Crystal	Space group	System	Method	Remark	Result
tantalum heminitride (Ta$_{2}$N)	P$\bar{3}$1m, No. 162	interstitial He diffusion, slowest axis ∥ [001]	r2SCAN + harmonic transition-state theory	not checked against measurements; most of the impurity would be trapped at vacancies, so a measured diffusivity would be lower; reaching this path from the most stable site may cost more	log₁₀ D (D in m²/s) at 100 °C -14.6; log₁₀ D (D in m²/s) at 400 °C -11.0; log₁₀ D (D in m²/s) at 800 °C -9.3; Arrhenius activation energy E$_{a}$ of diffusion at 400 °C 0.60 eV; log10 D$_{0}$ (D$_{0}$ in m²/s, T = 400 °C) -6.5
β-Ga2O3	C2/m	Pt on Ga's site, charge -1, on the Ga site with 6 O at 1.94 to 2.07 Å	DFT (r2SCAN)	-	average partial charge from Bader analysis of 3 oxygen atoms 2.0 Å away from the defect center -1.19 e; Bader effective charge of an individual O atom at a distance of 2.1 Å from the defect center -1.20 e; Bader effective charge of an individual O atom at a distance of 2.6 Å from the defect center -1.29 e; Bader effective charge of an individual O atom at a distance of 2.7 Å from the defect center -1.28 e; average partial charge from Bader analysis of 3 gallium atoms 3.1 Å away from the defect center 1.99 e; Bader effective charge of an individual Ga atom at a distance of 3.2 Å from the defect center 2.00 e
amorphous Ga-Zn mixed oxide with a molar Ga-to-Zn ratio of 1:2	-	O atom (neighbours Ga at 1.84 Å (which has 4 O), Zn at 1.88 Å (4 O), Zn at 1.90 Å (4 O)), non-defective cell, melt-quench realization 5, spectrum broadened by 1 eV, photon energies calibrated using the experimental ZnO peak	r2SCAN with half a core hole	such values missed their lab check; a learned potential made the glass	O K-edge onset energy (σ = 0.25 Mb) 532.33 eV; O K-edge absorption centroid position in the 528–548 eV window 538.95 eV; energy position of peak 1 of 4 in the O K-edge X-ray absorption near-edge structure 535.1 eV; energy of the 2nd of 4 peaks in the O K-edge XANES 537.1 eV; photon energy at the 3rd of 4 O K-edge absorption maxima 539.8 eV; position of the 4th of 4 absorption peaks at the O K edge 546.1 eV
bare Si$_{0.5}$Ge$_{0.5}$(100) in the p(2×2) buckled-dimer reconstruction	-	etch step COF2(g) → COF (on 1 Ge and 1 Si) + F (on 1 Si) (COF2 breaking its C-F bond), 1.22 nm² supercell	r2SCAN+rVV10	one random arrangement of the alloy; the saddle covers only a later part of the step	ZPE(TS) − ZPE(separated reactants) -0.01 eV
cubic Y2O3	Ia-3	N on O's site next to a vacancy of O, charge 0, spin 1/2, about C1 symmetry, nucleus: N with 4 Y at 2.20 to 2.28 Å, part of the defect, 4.51 Å from the atom with the most spin	hybrid DFT (HSE06)	-	¹⁴N Fermi contact hyperfine constant 3.54 MHz; ¹⁴N dipolar HFCC A$_{dip}$ (A∥ = A$_{iso}$ + 2A_dip) 1.18 MHz; ¹⁴N nuclear quadrupole coupling constant -0.61 MHz; η 0.52; Voronoi atomic spin population ρ 0.031 electrons; atomic s spin population ρ$_{s}$ (PAW sphere) 0.001 electrons
[Sn(H$_{3}$SiO$_{4}$)$_{2}$(OH)$_{2}$(H$_{2}$O)$_{2}$] (solvent: water)	-	octahedral, singlet, ligand bound by 2 O, protonated at O ×6; ligand, in any protonation state: silicate	ωB97M-V/SMD//B3LYP-D4 with no outer waters	-	highest occupied MO energy -10.904 eV; lowest virtual orbital energy ε$_{L}$ (possibly a diffuse state) 0.195 eV; solvation free energy (continuum model) -235.6 kJ/mol; dipole moment 18.88 D
polar Pca2₁ phase of HfO$_{2}$ with 6.25 cat.% Mg and 6.25 cat.% W	-	cell and ions relaxed to zero stress, single Hf$_{28}$Mg$_{2}$W$_{2}$O$_{64}$ SQS cell, single-domain state, 1 along the long axis, 3 along P measured from the fluorite phase	DFT-PBEsol	not checked against measurements	stiffness coefficient C44 84 GPa; stiffness coefficient C55 82 GPa; stiffness coefficient C66 118 GPa
amorphous phase of In-Ga-Zn-O with 2:3:1 cation stoichiometry	-	O atom (bonded to 3 Ga at 1.87 to 1.98 Å), defect-free quenched configuration #5	r2SCAN with semicore states	such values missed their lab check; a learned potential made the glass	¹⁷O NMR quadrupolar coupling parameter C_Q 3.96 MHz
tetragonal strontium titanium trioxide	-	substitutional Co on the Ti site, charge +1, spin 1, about C1 symmetry, nucleus: O with 1 Co at 1.76 Å, 1 Ti at 2.25 Å and 4 Sr at 2.68 to 2.81 Å, 1.76 Å from the atom with the most spin	hybrid DFT (HSE06)	a lower, rearranged state exists; some of the distortion may be the host's own	isotropic part of the ¹⁷O hyperfine tensor -13.8 MHz; ¹⁷O anisotropic HFCC A$_{aniso}$ (A∥ = A$_{iso}$ + 2A_aniso) 14.1 MHz; electric quadrupole interaction constant eQV_zz/h of O-17 -5.49 MHz; η 0.06; Voronoi atomic spin population ρ 0.255 electrons; atomic s spin population ρ$_{s}$ (PAW sphere) 0.005 electrons
cobalt monosilicide (CoSi)	P2$_{1}$3, No. 198	iodine trapped by the cobalt vacancy, I coordination: 6 Co + 7 Si, one Si atom shifted from Si site to Co site	DFT (r2SCAN)	rough, from a coarse k-mesh	Ω$_{rel}$ 19.7 Å^3
shorted metal-ferroelectric-metal structure of Pca2_1 Hf$_{0.5}$Zr$_{0.5}$O$_{2}$(001) with Ti-terminated TiN(111) as top and bottom electrodes	-	8 cation planes thick, ordered alloy, rock-salt TiN strained to fit the film, abrupt single-domain model, polarization counted from cubic fluorite, with 1/2 O added and 1/2 H added for each outermost cation at its top interface	PBEsol on r2SCAN+rVV10 geometries	not checked against measurements	ferroelectric modulation of the two-interface mean electron barrier (P↑ minus P↓) 0.38 eV; E$_{up}$ − E$_{down}$ per unit area -0.16 J/m2
solid Lu(C8H17N2)3 (C8H17N2 has SMILES CC[N-]C(C)=NC(C)(C)C)	-	molecular crystal, space group P21/c, Z = 4 in the primitive cell, hypothetical structure based on the Gd analogue	r2SCAN-D4//rev-vdW-DF2	the same calculation in rev-vdW-DF2 missed its lab check on differences between like compounds	sublimation energy at 0 K without ZPE 131.6 kJ/mol; latent heat of sublimation at 298 K, estimated by subtracting 2RT from the static energy 126.6 kJ/mol; dispersion component (D4) of the static energy of sublimation 96.7 kJ/mol
decomposition of surface-bound SiH$_{2}$I$_{2}$ to surface-bound SiH$_{2}$I and I on Si-terminated CoSi$_{2}$(111) bearing an I precoverage of 6.3 per nm²	-	1.12 nm² surface supercell	harmonic transition-state theory on r2SCAN+rVV10//rev-vdW-DF2	the same calculation in rev-vdW-DF2 missed its lab check on clean surfaces' barriers; the layer has a lower arrangement that the search missed; a lower path may have been missed	log10 of the forward rate coefficient in s⁻¹ at 200 °C -0.3; log10 of the forward rate coefficient in s⁻¹ at 300 °C 1.9; log10 of the forward rate coefficient in s⁻¹ at 400 °C 3.5; log10 of the probability of reaction per impinging gas molecule at 300 °C, provided the layer does not block it -9.6
wet acid-etch step hydrolysing the Ti-O bond of Ti(OH)$_{3}$-OSi(OH)$_{3}$, a cluster model of Ti silicate, with H$_{3}$O⁺ in water	-	extra explicit H2O: 3, etchant: 1 mol/L, reaction type: hydrolysis	PBE0-D3(BJ)/SMD//B3LYP-D4	this method missed its lab check; the change with temperature is unreliable; the metal has fewer neighbors than in many solids, so may react far more easily than its film; the metal may hold too few waters; ωB97M-V's barriers on metals are below measured ones; forms with a further bridge, which can be much lower, were left out	log10 of the Eyring rate constant per bond (s⁻¹) at 80 °C and 1 M etchant 6.1; log10 of the Eyring rate constant per bond (s⁻¹) at 160 °C and 1 M etchant 5.3
dimolybdenum nitride (Mo$_{2}$N)	I4$_{1}$/amd, No. 141	freestanding 0.85 nm (100) film, 4-layer slab at 300 K, current in the [010] direction	RPBE on rescaled r2SCAN geometries	not checked against measurements	width-normalised Sharvin conductance G$_{Sh}$/W 6.06 G₀/nm; ballistic conductance per unit cross-sectional area 0.548 ×10¹⁵ S/m²; Sharvin conductance per unit area relative to the bulk value 0.594; conductivity normalised by its bulk value at the same constant τ 0.558
the reaction Rh(hfac)(CO)2* → Rh(CO)2* + hfac* on Rh(111) precovered with 7.6 O per nm²	-	1.57 nm² cell, hfac: hexafluoroacetylacetonate	rev-vdW-DF2	this method missed its lab check on clean surfaces' barriers; the layer has a lower arrangement that the search missed; the barrier may be too high, as the path starts above the reactants' lowest state; the layer rearranges into a higher form than its reference, and a lower one may exist; the search may have missed a lower arrangement of the layer	E$_{TS}$ − E(gas-phase reactant) 0.66 eV; coverage-induced shift of the transition-state energy from its clean-surface value, both relative to the gas phase 3.17 eV